Task: estimate the r2SCAN result for tetragonal SnIr4Sc5 (space group P4/mmm).
Answer: formation energy per atom -1.02 eV atom⁻¹

Task: estimate the r2SCAN result for monoclinic VTaGe4 (space group C2/m).
Answer: 5d-projected electron count per Ta site in the occupied bands 4.2, band center ε_5d − EF of occupied Ta states -2.36 eV, 3d-projected electron count per V site in the occupied bands 4.1, band center ε_3d − EF of occupied V states -1.38 eV, 4s-projected electron count per Ge site in the occupied bands 1.4 and band center ε_4s − EF of occupied Ge states -8.31 eV

Task: estimate the r2SCAN result for LaAuIn2 (space group Cmcm).
Answer: average QTAIM atomic volume of La 23.8 Å3, average QTAIM atomic volume of Au 27.3 Å3 and average QTAIM atomic volume of In 23.9 Å3

Task: estimate the r2SCAN result for La2Ag2Al3 (space group C2/m).
Answer: unscreened plasma frequency 3.30 eV, Fermi-surface rms average of vF 4.18 ×10⁵ m/s, bulk resistivity × electron mean free path 19.8 ×10⁻¹⁶ Ω m², ωp,min 2.98 eV, maximum plasma energy ħω_p 3.74 eV and resistivity scaling figure of merit ρλ for the best axis 16.1 ×10⁻¹⁶ Ω m²

Q: What does r2SCAN+rVV10 give for orthorhombic C2H2Cl2N2PbS2 (space group P212121)?
A: The stiffness matrix element C44 is 11.8 GPa, the stiffness matrix element C55 is 8.3 GPa and the stiffness matrix element C66 is 9.5 GPa.

Q: What does r2SCAN give for RhPd2Cu (space group P4/mmm)?
A: The average QTAIM atomic volume of Rh is 14.5 Å3, the average QTAIM atomic volume of Pd is 15.0 Å3 and the average QTAIM atomic volume of Cu is 11.1 Å3.

Q: What does r2SCAN give for orthorhombic SnFeTi (space group Pnma)?
A: The first-neighbor distance r(Fe–Sn) is 2.61 Å and the first-neighbor distance r(Ti–Fe) is 2.61 Å.

Q: What does r2SCAN give for LaScRh (space group P4/nmm)?
A: The electronic DOS at the Fermi energy is 1.14 per eV per atom.

Task: estimate the r2SCAN result for orthorhombic Cu3NiLa3 (space group Imm2).
Answer: interband ε2 at 3 eV 9.9 and interband ε2 at 5 eV 5.2

Task: estimate the HSE06 result for GaNb4Te4Se4 (space group F-43m).
Answer: calculated direct gap Eg^dir 0.85 eV

Task: estimate the HSE06 result for tetragonal UKSi2O7 (space group P4/mbm).
Answer: calculated band gap 4.01 eV

Q: What does r2SCAN give for Sc4HfAl3 (space group P4/mmm)?
A: The stiffness matrix element C11 is 127 GPa, the stiffness matrix element C12 is 44.1 GPa, the stiffness matrix element C13 is 75.3 GPa, the stiffness matrix element C33 is 92.0 GPa, the stiffness matrix element C44 is 94.2 GPa and the stiffness matrix element C66 is 75.5 GPa.